{"compound": "amorphous ternary oxide containing indium and zinc in a mole ratio of 1 to 5", "system": "11 non-hydroxyl O atoms (those within 4 Å of the defect) at interstitial H (charge -1; as a hydroxyl; nearest metals In at 2.3 Å, Zn at 2.4 Å, Zn at 2.5 Å, Zn at 2.5 Å and Zn at 2.6 Å)", "method": "r²SCAN", "remark": "not checked against measurements; a learned potential made the glass; metals trap two of the electrons, and in HSE06 such forms are almost never as stable as charge +1; without the cell's charged background, about 0.2 eV higher per unit of positive charge", "mean initial-state O 1s binding-energy shift (relative to the same atoms without the defect) [eV]": -0.16}
{"compound": "AlMe2Cl adsorbed on fluorinated rutile TiO2(110), with 5.2 terminal F and 5.2 bridging F per nm²", "system": "coverage 0.87 per nm², intact", "method": "HSE06-D3//r²SCAN+rVV10", "remark": "not checked against measurements; its spin isn't that in which it was relaxed; the program warned about an electronic state; the gap nearly closes, so it's sensitive to the cell and method; depends on the slab's thickness; the surface is metastable, as it has a lower form; at best metastable, as a reacted form is lower in r2SCAN+rVV10", "adsorption energy (against half a free [AlMe2Cl]2 molecule) [eV]": -0.18}
{"compound": "SiO2 on Si0.75Ge0.25(001) strained to Si", "system": "Si dangling bond (backed by two Si and one Ge, a centre of the Pb family) near the interface, 0.9 Å into the Si0.75Ge0.25 from interface 1, total charge -1, reaction: Si-H + H in a bond of the channel → bare Si + H2", "method": "r²SCAN + transition-state theory with a kT/h prefactor", "remark": "one path at one site in one model; the bonds that change differ from those named; the products have a lower arrangement; the same calculation in HSE06 missed its lab check", "log10 of the zero-point-corrected reverse rate per second (at 125 °C)": 4.7, "log10 of the zero-point-corrected reverse rate per second (at 400 °C)": 8.3}
{"compound": "p(2×2) asymmetric-dimer structure of clean Si0.5Ge0.5(100)", "system": "AsH3 adsorbed, 1.22 nm² periodic slab model", "method": "transition-state theory on optB88-vdW//r²SCAN+rVV10", "remark": "not checked against measurements; one random arrangement of the alloy", "Arrhenius activation energy of molecular desorption (250 °C) [eV]": 0.68, "log10 of the rate constant of molecular desorption in s⁻¹ (150 °C)": 7.5, "log10 of the rate constant of molecular desorption in s⁻¹ (250 °C)": 9.0, "log10 of the rate constant of molecular desorption in s⁻¹ (350 °C)": 10.1, "log10 of the rate constant of molecular desorption in s⁻¹ (450 °C)": 10.8}
{"compound": "Y-doped wurtzite Al0.67Sc0.33N with Y on 8.33% of cation sites", "system": "(0001) film, 0% biaxial strain, one Al28Sc16Y4N48 SQS", "method": "r²SCAN+rVV10", "remark": "not checked against measurements", "longitudinal sound speed along c at open circuit [km/s]": 8.33}
{"compound": "Ge-doped 4H-SiC (P6₃mc, 1.56% of Si sites substituted, 7.6×10²⁰ cm⁻³)", "system": "neutral dopant in a periodic supercell, hexagonal site with 4 C neighbors, undoped r2SCAN lattice parameters, 3m site symmetry, without SOC", "method": "HSE06 on r²SCAN geometries", "remark": "not checked against measurements; another form is close in energy, and other methods may prefer it", "shift of the valence band edge on doping (aligned at the host's cores) [eV]": 0.004, "spectral weight kept by the valence band edge [%]": 99, "share of the valence band edge on Ge [%]": 0.6, "shift of the conduction band edge on doping (aligned at the host's cores) [eV]": 0.011, "spectral weight kept by the conduction band edge [%]": 98, "share of the conduction band edge on Ge [%]": 0.9}
{"compound": "gaseous ZrF3", "method": "PBE0-D3(BJ)", "Zr-F distance (centre to ligand) [Å]": 1.900, "intrinsic atomic orbital charge on the central Zr [e]": 1.52, "Bader charge on the central Zr [e]": 2.17}
{"compound": "single Mo adatom on the Cu(100) surface whose outermost layer is one-quarter Au", "method": "transition-state theory on PBEsol with r²SCAN+rVV10's prefactor", "remark": "not checked against measurements; the adatom is metastable, as it's lower once it enters or rearranges the surface; the added element's arrangement is assumed", "rate per path of hopping in the easiest direction (25 °C) [s⁻¹]": 3400, "rate per path of hopping in the easiest direction (100 °C) [s⁻¹]": 240000, "rate per path of hopping in the easiest direction (250 °C) [s⁻¹]": 3e+07, "rate per path of hopping in the easiest direction (400 °C) [s⁻¹]": 4.3e+08}
{"compound": "complex formation equilibrium NH3 + [Ni(NH3)4(H2O)2]²⁺ ⇌ [Ni(NH3)5(H2O)]²⁺ + H2O in aqueous medium", "method": "ωB97M-V/SMD//B3LYP-D4 with no outer waters", "remark": "this method missed its lab check; the method's mean absolute error on like measurements is 8.1 log units", "log10 of the binding constant at 25 °C": 3.3, "standard Gibbs energy of reaction at 25 °C [kJ/mol]": -18.8}
{"compound": "amorphous indium gallium zinc oxide with an atomic ratio of In:Ga:Zn = 5:1:3", "system": "Ga atom (bonded to 4 O; 3.72 Å from the defect) at an O vacancy holding one H (charge -1; as H on metal; the missing O was bonded to 2 In, 1 Ga and 1 Zn; nearest metals Ga at 2.0 Å, In at 2.2 Å, In at 2.2 Å, Zn at 2.3 Å and In at 3.4 Å)", "method": "HSE06 on r²SCAN geometries", "remark": "such values missed their lab check; a learned potential made the glass; it may ionize in a larger cell; metals trap two of the electrons, and in HSE06 such forms are almost never as stable as charge +1", "quadrupole coupling C_Q of ⁷¹Ga [MHz]": 13.5}
{"compound": "interstitial hydrogen close to the interface of a HfO2/SiO2 bilayer on (001)-oriented Si0.75Ge0.25 biaxially strained to the Si lattice constant", "system": "6.6 Å into the Si0.75Ge0.25 from interface 4, the lower (001) face of Si0.75Ge0.25 against SiO2, bonded to 2 Si at charge +1, bonded to 1 Si at charge -1, Fermi level at the VBM of Si0.75Ge0.25, against H2 molecules", "method": "HSE06", "remark": "one site in one model; not checked against measurements", "formation energy (charge +1) [eV]": 1.07, "formation energy (charge 0) [eV]": 1.76, "formation energy (charge -1) [eV]": 2.07}
{"compound": "two-atom system of uncharged Ca and Rb in free space", "system": "lowest electronic state found, classical scattering, repulsive part of the potential, vs. center-of-mass energy", "method": "scalar-relativistic ωB97M-V", "remark": "not checked against measurements", "momentum-transfer cross section (at 100 eV) [Å²]": 4.54, "momentum-transfer cross section (at 300 eV) [Å²]": 2.58, "momentum-transfer cross section (at 1000 eV) [Å²]": 1.24, "momentum-transfer cross section (at 3000 eV) [Å²]": 0.596}